Computed values

- bare Co(0001), surface Co atom (bonded to 9 Co, and to 2 C of the adsorbate; 0.1 Å above the adsorbate-free surface's top heavy atom) beside intact adsorbed C2H4, coverage 1.19 per nm²: r²SCAN ΔSCF on r²SCAN+rVV10 geometries (remark: its calibration, in a metal, may not carry over; about the mean of a spin-split line) Co 2p3/2 BE (vs. EF, one-point calibration to experiment) 778.48 eV